Calculated properties

With r2SCAN, we obtain for La2Fe2GeSi (P4mm) a calculated band gap of 0.00 eV.

With r2SCAN+rVV10, we obtain for Cs2RbNpCl6 (P21/c) a Np spin moment magnitude (with SOC) of 3.55 μB and a net μ_spin (SOC) of 3.88 μB per formula unit.

With r2SCAN+rVV10, we obtain for TmOI (P4/nmm) a formation energy from the elements of -3.10 eV atom⁻¹.

Calculations on CaRh6As4 (P-6m2) with r2SCAN yield a Rh 4d orbital occupancy per atom of 8.3, a centroid of the occupied Rh 4d PDOS (EF = 0) of -2.92 eV, an As 4s orbital occupancy per atom of 1.6, a centroid of the occupied As 4s PDOS (EF = 0) of -12.46 eV, an As 4p orbital occupancy per atom of 3.5 and a centroid of the occupied As 4p PDOS (EF = 0) of -5.00 eV.